First-principles data

| compound | system | functional | remark | result |
|---|---|---|---|---|
| aqueous deprotonation step [Pd(OH)5(H2O)]⁻ → [Pd(OH)6]²⁻ + H⁺ | - | ωB97M-V/SMD//B3LYP-D4 with 12 explicit outer waters plus a DLPNO-CCSD(T) correction found without them | the same calculation in ωB97M-V/SMD missed its lab check; the method's mean absolute error on like measurements is 1.9 log units | acid dissociation exponent at 25 °C 8.8 |
| loss of H⁺ and H2O from the neutral complex [Zn(OH)2(H2O)3] to form [Zn(OH)3(H2O)]⁻ in water | - | ωB97M-V/SMD//B3LYP-D4 with 12 explicit outer waters plus a DLPNO-CCSD(T) correction found without them | the same calculation in ωB97M-V/SMD missed its lab check; the method's mean absolute error on like measurements is 1.9 log units | acid dissociation exponent at 25 °C 9.5 |
| the aqueous equilibrium [GeF(OH)3(H2O)] ⇌ [GeF(OH)4]⁻ + H⁺ | - | ωB97M-V/C-PCM//B3LYP-D4 with no outer waters and a literature proton hydration energy | the same calculation in ωB97M-V/SMD missed its lab check | acid dissociation exponent at 25 °C 3.5 |
| reaction [Mn(NH3)(H2O)5]³⁺ ⇌ [Mn(NH3)(OH)(H2O)4]²⁺ + H⁺ in aqueous solution | - | ωB97M-V/C-PCM//B3LYP-D4 with no outer waters and a literature proton hydration energy | the same calculation in ωB97M-V/SMD missed its lab check | acid dissociation exponent at 25 °C -16.3 |
| aqueous-phase H⁺ dissociation step from HCO3⁻ to CO3²⁻ | ligand, in any protonation state: carbonate | DLPNO-CCSD(T)/CBS//B3LYP-D4 plus ωB97M-V/SMD solvation with no outer waters and a literature proton hydration energy | the same calculation in ωB97M-V/SMD missed its lab check; the method's mean absolute error on like measurements is 3.2 log units | acid dissociation exponent at 25 °C 20.7 |
| reaction [Ga(NH3)2(H2O)4]³⁺ ⇌ [Ga(NH3)2(OH)(H2O)3]²⁺ + H⁺ in aqueous solution | - | ωB97M-V/SMD//B3LYP-D4 with 12 explicit outer waters plus a DLPNO-CCSD(T) correction found without them | the same calculation in ωB97M-V/SMD missed its lab check; the method's mean absolute error on like measurements is 1.9 log units | acid dissociation exponent at 25 °C 1.6 |
| aqueous deprotonation with ligand loss [Al(C2H6O7P2)(H2O)5]⁺ → [Al(C2H5O7P2)(H2O)4] + H2O + H⁺ | ligand, in any protonation state: 1-hydroxyethane-1,1-diphosphonate | LC-ωPBE-D3(BJ)/SMD//B3LYP-D4 with no outer waters and a literature proton hydration energy | the same calculation in ωB97M-V/SMD missed its lab check; the method's mean absolute error on like measurements is 4.1 log units | acid dissociation exponent at 25 °C -1.2 |
| the aqueous equilibrium [Zr(OH)5(H2O)]⁻ ⇌ [Zr(OH)6]²⁻ + H⁺ | - | r²SCAN-D4/SMD//B3LYP-D4 with no outer waters and a literature proton hydration energy | the same calculation in ωB97M-V/SMD missed its lab check; the method's mean absolute error on like measurements is 4.0 log units | acid dissociation exponent at 25 °C 15.1 |
| solution-phase equilibrium [Co(C6H5O2)(H2O)4]⁺ ⇄ [Co(C6H4O2)(H2O)4] + H⁺ (solvent: water) | ligand, in any protonation state: catecholate | ωB97M-V/C-PCM//B3LYP-D4 with no outer waters and a literature proton hydration energy | the same calculation in ωB97M-V/SMD missed its lab check | acid dissociation exponent at 25 °C 6.6 |
| aqueous deprotonation with ligand loss [Ba(HO2)(H2O)8]⁺ → [Ba(HO2)(OH)(H2O)6] + H2O + H⁺ | ligand, in any protonation state: peroxide | ωB97M-V/C-PCM//B3LYP-D4 with no outer waters and a literature proton hydration energy | the same calculation in ωB97M-V/SMD missed its lab check | acid dissociation exponent at 25 °C 16.2 |
| aqueous deprotonation with ligand loss [Ga(OH)2(H2O)4]⁺ → [Ga(OH)3(H2O)2] + H2O + H⁺ | - | PBE0-D3(BJ)/SMD//B3LYP-D4 with no outer waters and a literature proton hydration energy | the same calculation in ωB97M-V/SMD missed its lab check; the method's mean absolute error on like measurements is 4.1 log units | acid dissociation exponent at 25 °C 1.4 |
| protolytic equilibrium [Hf(HPO4)(OH)2(H2O)3] ⇌ [Hf(HPO4)(OH)3(H2O)2]⁻ + H⁺ in aqueous medium | ligand, in any protonation state: phosphate | ωB97M-V/C-PCM//B3LYP-D4 with no outer waters and a literature proton hydration energy | the same calculation in ωB97M-V/SMD missed its lab check | acid dissociation exponent at 25 °C -0.3 |
| dissociation H2O2 ⇌ HO2⁻ + H⁺ in water | ligand, in any protonation state: peroxide | PBE0-D3(BJ)/SMD//B3LYP-D4 with 12 explicit outer waters | the method's mean absolute error on like measurements is 1.6 log units | acid dissociation exponent at 25 °C 8.1 |
| aqueous deprotonation step [MoO2F3(H2O)]⁻ → [MoO2F3(OH)]²⁻ + H⁺ | - | r²SCAN-D4/SMD//B3LYP-D4 with no outer waters and a literature proton hydration energy | the same calculation in ωB97M-V/SMD missed its lab check; the method's mean absolute error on like measurements is 4.0 log units | acid dissociation exponent at 25 °C 10.5 |
| the aqueous equilibrium C2H3N3 ⇌ C2H2N3⁻ + H⁺ | ligand, in any protonation state: 1,2,4-triazole | ωB97M-V/SMD//B3LYP-D4 with no outer waters and a literature proton hydration energy | this method missed its lab check; the method's mean absolute error on like measurements is 3.0 log units | acid dissociation exponent at 25 °C 13.2; standard free energy of reaction (ΔG°_r, 25 °C) 75.2 kJ mol⁻¹ |
| protolytic equilibrium [WO2(H2PO4)(OH)(H2O)2] ⇌ [WO2(HPO4)(OH)(H2O)2]⁻ + H⁺ in aqueous medium | ligand, in any protonation state: phosphate | r²SCAN-D4/SMD//B3LYP-D4 with 12 explicit outer waters | the same calculation in ωB97M-V/SMD missed its lab check; the method's mean absolute error on like measurements is 2.6 log units | acid dissociation exponent at 25 °C -2.1 |